{"compound": "CF₃(a) → CF₂(a) + F(a) on the Ir(111) facet", "method": "rev-vdW-DF2", "length of the breaking C-F bond in the transition state [Å]": 1.81, "magnitude of the TS imaginary frequency with the slab atoms held fixed [cm-1]": 268, "q_ads(TS), net Bader charge [e]": -0.46, "ΔZPE‡ (forward) [eV]": -0.04}
{"compound": "the reaction CCCHCCF* → CCCHCC* + F* on Al-terminated θ-CuAl2(001)", "method": "rev-vdW-DF2", "length of the breaking C-F bond in the transition state [Å]": 1.57, "magnitude of the TS imaginary frequency with the slab atoms held fixed [cm-1]": 171, "q_ads(TS), net Bader charge [e]": -3.41, "ΔZPE‡ (forward) [eV]": -0.05}
{"compound": "CF₃(a) → CF₂(a) + F(a) on the Mo(110) facet", "method": "rev-vdW-DF2", "remark": "further bonds break past the saddle", "length of the breaking C-F bond in the transition state [Å]": 1.76, "magnitude of the TS imaginary frequency with the slab atoms held fixed [cm-1]": 302, "q_ads(TS), net Bader charge [e]": -0.78, "ΔZPE‡ (forward) [eV]": -0.03}